[r2SCAN+rVV10] freestanding (001)-oriented HfO₂ thin film 6 cation layers thick, cut from the ferroelectric orthorhombic Pca2_1 phase, polar axis c, in-plane lattice relaxed, with areas as cut, bare, faces named by its polarization as cut (remark: not checked against measurements; the film left that phase as it relaxed, and what it became depends on the search): average bond length in cation layer 1 from the positive polar surface = 2.045 Å, average bond length in cation layer 2 from the positive polar surface = 2.103 Å, average bond length in cation layer 3 from the positive polar surface = 2.107 Å, average bond length in cation layer 4 from the positive polar surface = 2.107 Å, average bond length in cation layer 5 from the positive polar surface = 2.103 Å, average bond length in cation layer 6 from the positive polar surface = 2.045 Å
[RPBE ΔSCF on r2SCAN+rVV10 geometries] bare TiN(100) surface, Cl atom (bonded to Al, and to Ti of the surface) of intact adsorbed AlMe2Cl, coverage 0.86 per nm² (remark: not checked against measurements; the hole is probably overscreened in this small cell): core-level Cl 2p3/2 binding-energy shift (relative to Cl bonded to Al in gaseous AlMe2Cl, after adding the adsorbate-free surface's work function) = -2.72 eV
[r2SCAN+rVV10//rev-vdW-DF2] the reaction Al(acac)Cl* → AlCl* + acac* on Al/Co-terminated CoAl(110), acac: acetylacetonate (remark: this method puts whole depositions too far uphill; the program warned about an electronic state; the slab's lower magnetic state isn't used): energy of reaction with all species adsorbed separately = 0.40 eV
[transition-state theory on ωB97M-V//PBE0-D3(BJ)] the gas-phase reaction MoO2Cl2 + SiH4 → MoO2HCl + SiH3Cl (remark: not checked against measurements): log10(k′/s⁻¹), with k′ the pseudo-first-order rate constant at 100 Pa co-reactant and 200 °C = -9.1, log10(k′/s⁻¹), with k′ the pseudo-first-order rate constant at 100 Pa co-reactant and 300 °C = -7.0, log10(k′/s⁻¹), with k′ the pseudo-first-order rate constant at 100 Pa co-reactant and 400 °C = -5.5